Calculated properties

- ZrO2 with the monoclinic P21/c structure and dual cation substitution by Mg (6.25%) and Nb (12.5%), stress-free, one quasi-random Zr26Nb4Mg2O64 cell: DFT-PBEsol (remark: not checked against measurements) ΔE relative to the polar Pca2_1 phase -62.7 meV per formula unit
- initially clean asymmetric-dimer Si(100)-p(2×2) with H added to a coverage of 1.7 × 10¹⁴ atoms/cm², recoil ejection of SiH from the surface, kick along the outward normal to the group SiH as a whole, which has 3 Si-Si bonds to the surface and whose Si lies 1.38 Å below the highest atom, 1.18 nm² cell at 0 K, one trajectory after a recoil of 9.505 eV: r2SCAN molecular dynamics maximum displacement magnitude among slab atoms when the SiH has just cleared the surface 1.16 Å
- interstitially incorporated Hf in amorphous Ti42Si8N50, relaxed from the largest voids, mean over sites: DFT-r2SCAN (remark: a learned potential made the glass) Bader partial charge of hafnium at rest, not at the saddle point 2.00 e, volume assigned to hafnium at rest by Bader partitioning of the charge density 12.2 Å^3, local moment on the Hf atom at its resting site 0 μ_B, nearest-neighbor distance of Hf in the relaxed structure 2.11 Å
- amorphous SiO2 with 4.1 F/nm², etch step (*O)SiF3 + Cl2(g) → *OCl + SiClF3(g) (Cl2 breaking the last Si-O back bond; once the site has reacted with 1 HF), at a site where one Si atom starts bonded to F at 1.56, F at 1.56, F at 1.57, O at 1.60 Å, 1.45 nm² cell: RPBE//r2SCAN+rVV10 (remark: not checked against measurements; one patch of a glass that a learned potential made; one site of one small amorphous model; the surface is metastable, as it has a lower form) E_ads before reaction (negative = bound) 0.12 eV, E_rxn, isolated reactants to isolated products 1.09 eV, lowest reaction energy found among the sites, separated reactants to separated products 1.13 eV, reaction energy from the separated reactants to the adsorbed products, before desorption 1.29 eV, product desorption energy -0.20 eV
- the W vacancy on Si/W-terminated C11b WSi2(110), ideal cut: DFT-r2SCAN (remark: not checked against measurements; this ideal face wouldn't be stable in equilibrium) Vineyard prefactor for hopping along [-110] 3.0 THz, size of the imaginary frequency along the reaction coordinate at the transition state, migration along [-110] 2.5 THz
- tetragonal HfSiO4 (I41/amd), defect pair of an O vacancy and a substitutional Al impurity at the Si site, charge 0, spin 1/2, about Cs symmetry, nucleus: Hf with 7 O at 2.05 to 2.24 Å, 3.64 Å from the atom with the most spin: PBEsol on HSE06 geometries (remark: the isotropic part lacks core polarization) isotropic hyperfine coupling constant of ¹⁷⁷Hf 81.8 MHz, ¹⁷⁷Hf anisotropic hyperfine parameter b (A∥ = a + 2b) 9.34 MHz
- clean rutile SnO2(110) slab, ordered monolayer of the thiol C11H24OS (R-SH → RS* + H*, R = 11-hydroxyundecyl, H* on a surface anion), 2.33 molecules per nm², 1 per cell: rev-vdW-DF2 (remark: this kind of calculation missed its lab check; sensitive to the slab's thickness; such changes were mostly too negative) ΔΦ (vacuum level shift, no band bending) -0.28 eV
- Al(CH3)2Cp adsorbed on Al-terminated D023-ZrAl3(110): optB88-vdW//rev-vdW-DF2 (remark: the same calculation in rev-vdW-DF2 missed its lab check on binding energies; some starts fell apart, so it may be short-lived) ΔG_ads (harmonic approximation, 200 °C, 10 Pa) 0.09 eV, ΔG_ads (harmonic approximation, 300 °C, 10 Pa) 0.39 eV, ΔG_ads (harmonic approximation, 400 °C, 10 Pa) 0.69 eV
- BSG dielectric containing four boron atoms per 15 silicon atoms (represented by Si30B8O72), reaction B-O + HCl → B-Cl + H-O of one molecule with one B-O bond, at one 1.37 Å bond picked for a low transition state, with the attacked B bonded to 3 O, and the leaving O to 1 B and 1 Si at an angle of 130° to the bond, at the transition state: r2SCAN+rVV10 (remark: the glass is a bond-switching model; the attacked bond doesn't fully break) imaginary frequency ν‡ with the rest of the glass network frozen 462 1/cm, distance between the attacked B and the leaving O 1.51 Å, separation between the B under attack and the incoming molecule's Cl 2.36 Å, distance between the Cl of the molecule and the transferred H 1.72 Å, separation between the departing oxygen and the hydrogen being transferred 1.09 Å
- amorphous In-Ga-Zn oxide (In:Ga:Zn = 2:1:3), O atom (bonded to 3 In and 1 Zn; 3.55 Å from the defect) at an O vacancy with one H 2.2 Å away (charge -1; as H on metal; the missing O was bonded to 1 Ga and 2 Zn; the metals nearest to the vacant site are In at 1.6 Å, In at 1.8 Å, Ga at 2.5 Å, Zn at 2.6 Å and Zn at 3.2 Å): DFT-r2SCAN (remark: not checked against measurements; a learned potential made the glass; the structure isn't a minimum in HSE06; metals trap two of the electrons, and in HSE06 such forms are almost never as stable as charge +1; includes a lasting rearrangement of the glass; without the cell's charged background, about 0.2 eV higher per unit of positive charge; with the core hole its sign may differ) initial-state O 1s core-level binding energy shift relative to the O average in the defect-free film 0.34 eV, O 1s binding energy shift in the initial-state approximation, relative to the same atom without the defect -0.13 eV
- gas-phase abstraction Al(CH3CH(CH3)O)(CH3)2 + Br → Al(CH3CH(CH3)O)(CH2)(CH3) + HBr: transition-state theory with Eckart tunneling on ωB97M-V//ωB97X-D3(BJ) (remark: the pair may be trapped as a complex) log10 P_rxn (per collision, T = 100 °C, high-pressure limit) -8.6, log10 P_rxn (per collision, T = 200 °C, high-pressure limit) -7.4, log10 P_rxn (per collision, T = 300 °C, high-pressure limit) -6.5, log10 P_rxn (per collision, T = 400 °C, high-pressure limit) -5.9
- baddeleyite-type HfO2, defect pair of a substitutional Nb impurity at the Hf site and a substitutional Lu impurity at the Hf site, charge -1, spin 1/2, about C1 symmetry, nucleus: O with 1 Nb at 2.02 Å and 2 Hf at 2.07 to 2.12 Å, 2.02 Å from the atom with the most spin: DD-PBE0 on HSE06 geometries isotropic ¹⁷O HFCC 3.57 MHz, anisotropic part b of the ¹⁷O hyperfine interaction (A∥ = a_iso + 2b) -3.70 MHz, integrated spin magnetization in the atom's Voronoi volume 0.031 electrons